Simulation summary

- Ti3NbMn4 (space group Pmmm): RPA@r2SCAN (remark: doubtful: it includes the strain energy of another functional's geometry) formation energy -0.21 eV per atom
- SnHf2S3Se3 (space group P3m1): rev-vdW-DF2 formation energy -1.13 eV per atom
- calcium chromium phosphide (Ca2CrP3) (space group P-1): PBEsol volume 19.2 Å³ per atom
- C6H6N4O2 (space group P-1), +1.5% biaxial strain in the (001) plane: HISS calculated smallest direct gap 4.775 eV
- Ti-Nb-Co-Cu compound TiNb3Co7Cu (space group R3m): r2SCAN density of states within about 0.4 eV of the Fermi level 1.315 states/eV per atom
- Sr3Mg3In2Ga (space group P-62m), on the lattice of Ca3Mg3In2Ga: LDA (remark: doubtful) density of states within about 0.2 eV of the Fermi level 0.604 states/eV per atom
- Fe-Rh-Ga compound Fe4RhGa5 (space group P4/mmm): PBEsol+DMFT largest lasting moment of a d shell in the paramagnet 0.769 μB, largest instantaneous moment of a d shell 1.836 μB, mass enhancement of the quasiparticles 1.800
- calcium hafnium bismuth oxide (Ca2HfBiO6) (space group R3), +3% uniaxial strain along [1-100], other dimensions held: PBEsol density of states within about 0.2 eV of the Fermi level 0.385 states/eV per atom, energy relative to the unstrained cell 8.411 meV/atom, uniaxial stress, positive in tension 6.711 GPa